1. SrPd4In in F-43m, neutral Pd-on-In antisite, 24-atom cell: WC DOS within ~0.4 eV of EF 0.576 states/eV per atom
2. monoclinic Hf10Pd5Pt in Cm, monoclinic, long dopant–dopant distance: GGA-PBEsol DOS within ~0.4 eV of EF 0.763 states/eV per atom, E(pair) − E(isolated defects) 0.010 eV
3. Au5Cu6Zn in Immm: r2SCAN meta-GGA DOS within ~0.4 eV of EF 0.281 states/eV per atom
4. Ca2Cu3NiAs4 in P-4m2: r2SCAN meta-GGA DOS within ~0.4 eV of EF 0.388 states/eV per atom
5. rhombohedral Y2CuSe in R-3m, rhombohedral, substitutional La impurity at the Y site, 1 in every 14 substituted: HSE06 hybrid DFT DOS within ~0.4 eV of EF 0.591 states/eV per atom
6. hexagonal Cu10Sn3 in P63/m, hexagonal, substitutional Mn impurity at the Cu site (site 1 of 4), 1 in every 20 substituted: HSE06 hybrid DFT DOS within ~0.4 eV of EF 0.171 states/eV per atom, DOS spin polarization near EF 0.32 %, M_tot per cell 4.48 μB, largest on-site spin moment 4.431 μB
7. CsCl-type RhIn in Pm-3m, Nb substituting for Rh, 1 in 16: GGA-PBEsol DOS within ~0.4 eV of EF 0.511 states/eV per atom
8. trigonal BaSi2 in P-3m1, W substituting for Ba, 1 in 9: rVV10 DOS within ~0.4 eV of EF 0.475 states/eV per atom
9. W2Mo4AlGa in Pmmm: r2SCAN meta-GGA DOS within ~0.4 eV of EF 0.402 states/eV per atom, G_VRH 135.9 GPa, isotropic Young's modulus in the Voigt–Reuss–Hill (VRH) scheme 345.4 GPa, enthalpy of mixing ΔH_mix from the P42/mmc end members WMo2Al and WMo2Ga -0.856 meV per atom, Poisson's ratio (Hill) 0.271, longitudinal sound speed in the polycrystalline material 6.102 km s⁻¹
10. tetragonal CrRu5Si4 in P4/mmm, tetragonal, neutral vacant Cr site, 40 atoms/cell: r2SCAN+rVV10 (remark: not the ground state; doubtful) DOS within ~0.4 eV of EF 0.339 states/eV per atom
11. orthorhombic LuB2C in Pbam, orthorhombic: HISS DOS within ~0.4 eV of EF 0.134 states/eV per atom
12. monoclinic Pt4Ag in C2/m, monoclinic: HISS DOS within ~0.4 eV of EF 0.746 states/eV per atom
13. tetragonal HfCo2B2 in I4/mmm, tetragonal, substitutional C impurity at the B site, 1 in every 10 substituted: HSE06 hybrid DFT DOS within ~0.4 eV of EF 0.231 states/eV per atom
14. cubic copper(I) tetrathiophosphate (Cu3PS4) in P-43m, cubic, neutral vacant Cu site, 32 atoms/cell: r2SCAN meta-GGA DOS within ~0.4 eV of EF 0.358 states/eV per atom
15. tetragonal LaScGa2 in P4/mmm, tetragonal, neutral vacant Sc site, 32 atoms/cell: HSE06 hybrid DFT DOS within ~0.4 eV of EF 0.501 states/eV per atom
16. monoclinic Ca2Nb3O8 in C2/m, monoclinic, neutral vacant Ca site, 26 atoms/cell: r2SCAN+rVV10 DOS within ~0.4 eV of EF 0.066 states/eV per atom
17. rhombohedral Sc4RhPd2Ga in R-3m, rhombohedral: vdW-DF DOS within ~0.4 eV of EF 0.650 states/eV per atom
18. monoclinic Pt5P2 in C2/c, monoclinic, substitutional Ni impurity at the Pt site (site 3 of 3), dopant: Ni, 3.33%: r2SCAN meta-GGA DOS within ~0.4 eV of EF 0.405 states/eV per atom
19. rhombohedral BaCu2In in R-3m, rhombohedral, substitutional Cd impurity at the In site, 1 in every 8 substituted: BEEF-vdW DOS within ~0.4 eV of EF 0.555 states/eV per atom
20. cubic Pd3Al in Pm-3m, cubic: LAK DOS within ~0.4 eV of EF 0.663 states/eV per atom
21. Zr3Sb4 in I4/mmm, Sc substituting for Zr (14-fold site), 1 in 15: mBEEF DOS within ~0.4 eV of EF 0.491 states/eV per atom
22. trigonal Zr6IrSb2 in P31m, trigonal, neutral Zr self-interstitial, 27 atoms/cell: r2SCAN meta-GGA DOS within ~0.4 eV of EF 0.691 states/eV per atom
23. cubic NbRu2Al in Fm-3m, cubic, substitutional Co impurity at the Ru site, 1 in every 16 substituted: DFT-LDA (remark: doubtful) DOS within ~0.4 eV of EF 0.263 states/eV per atom
24. hexagonal Ti2Sn in P63/mmc, hexagonal, substitutional Hf impurity at the Ti site (14-fold site), 1 in every 24 substituted: r2SCAN meta-GGA DOS within ~0.4 eV of EF 0.765 states/eV per atom